transition-state theory on optB88-vdW//r2SCAN+rVV10 run on a-Si3N4 surface bearing 4.3 NH2 groups and 4.3 NH groups per nm², bis(diethylamino)silane adsorbed, 2.33 nm² supercell (remark: not checked against measurements; one patch of a glass that a learned potential made; the slab has a lower form) finished: Arrhenius activation energy for molecular desorption (250 °C) = 1.01 eV, lg(k_des/s⁻¹), molecular desorption, T = 150 °C = 6.8, lg(k_des/s⁻¹), molecular desorption, T = 250 °C = 9.1, lg(k_des/s⁻¹), molecular desorption, T = 350 °C = 10.7, lg(k_des/s⁻¹), molecular desorption, T = 450 °C = 11.8
transition-state theory on rev-vdW-DF2//r2SCAN+rVV10 run on amorphous Al2O3 with 7.2 OH per nm², bis(ethylbenzene)molybdenum adsorbed on a full inhibitor layer of bis(dimethylamino)dimethylsilane (bound by SiMe2(NMe2)2 + H* → SiC4H12N* + C2H7N; 1.8 per nm²), 1.11 nm² cell (remark: not checked against measurements; crowded by its periodic images; one patch of a glass that a learned potential made; the slab has a lower form; with estimated vibrations) finished: Arrhenius activation energy for molecular desorption (250 °C) = 0.62 eV, lg(k_des/s⁻¹), molecular desorption, T = 150 °C = 11.0, lg(k_des/s⁻¹), molecular desorption, T = 250 °C = 12.4
transition-state theory on HSE06-D3(BJ)//r2SCAN+rVV10 run on amorphous SiO2 with 4.1 OH per nm², bis(ethylcyclopentadienyl)ruthenium adsorbed on a full inhibitor layer of dichlorodimethylsilane (bound by SiMe2Cl2 + H* → SiC2H6Cl* + HCl; 2.8 per nm²), less one molecule per cell,, 1.45 nm² cell (remark: not checked against measurements; one patch of a glass that a learned potential made; the slab has a lower form; with estimated vibrations) finished: Arrhenius activation energy for molecular desorption (250 °C) = 0.82 eV, lg(k_des/s⁻¹), molecular desorption, T = 150 °C = 8.4, lg(k_des/s⁻¹), molecular desorption, T = 250 °C = 10.3, lg(k_des/s⁻¹), molecular desorption, T = 350 °C = 11.6
transition-state theory on optB88-vdW//r2SCAN+rVV10 run on bare W(110) slab, bis(ethylcyclopentadienyl)ruthenium adsorbed on a full inhibitor layer of butanethiol (bound by BuSH → C4H9* + S* + ½ H2; 2.7 per nm²), less one molecule per cell,, 1.48 nm² supercell (remark: not checked against measurements; with estimated vibrations) finished: Arrhenius activation energy for molecular desorption (250 °C) = 1.88 eV, lg(k_des/s⁻¹), molecular desorption, T = 150 °C = -3.7, lg(k_des/s⁻¹), molecular desorption, T = 250 °C = 0.6, lg(k_des/s⁻¹), molecular desorption, T = 350 °C = 3.5
transition-state theory on optB88-vdW//r2SCAN+rVV10 run on bare Ru(0001) slab, RuO4 adsorbed on a full inhibitor layer of methanethiol (bound by MeSH → CH3S* + ½ H2; 6.3 per nm²), 1.57 nm² supercell (remark: not checked against measurements; the adsorbed precursor is ionized, so this holds only at about one per cell; with estimated vibrations) finished: Arrhenius activation energy for molecular desorption (250 °C) = 1.21 eV, lg(k_des/s⁻¹), molecular desorption, T = 150 °C = 1.0, lg(k_des/s⁻¹), molecular desorption, T = 250 °C = 3.7, lg(k_des/s⁻¹), molecular desorption, T = 350 °C = 5.6
transition-state theory on r2SCAN+rVV10 run on bare Mo(110) slab, bis(ethylbenzene)molybdenum adsorbed on a full inhibitor layer of butanal (bound by butanal → C4H7O* + ½ H2; 5.9 per nm²), less one molecule per cell,, 1.54 nm² supercell (remark: not checked against measurements; with estimated vibrations) finished: Arrhenius activation energy for molecular desorption (250 °C) = 0.57 eV, log10 of the pre-exponential factor for molecular desorption in s⁻¹ at 250 °C = 18.4, lg(k_des/s⁻¹), molecular desorption, T = 150 °C = 11.6, lg(k_des/s⁻¹), molecular desorption, T = 250 °C = 13.0
transition-state theory on optB88-vdW//r2SCAN+rVV10 run on Cl-terminated monoclinic HfO2(-111) (2.3 terminal and 6.9 bridging Cl nm⁻²), butanethiol adsorbed, 1.31 nm² supercell (remark: not checked against measurements; includes the strain of a crowded layer) finished: Arrhenius activation energy for molecular desorption (250 °C) = 0.53 eV, lg(k_des/s⁻¹), molecular desorption, T = 150 °C = 10.5, lg(k_des/s⁻¹), molecular desorption, T = 250 °C = 11.8, lg(k_des/s⁻¹), molecular desorption, T = 350 °C = 12.6, lg(k_des/s⁻¹), molecular desorption, T = 450 °C = 13.1